Computed values

* monoclinic CHf4N4Ti (Cm), C_i (q = 0), calculated in a cell of 30 atoms: GGA-PBE largest shift of a host atom 1.288 Å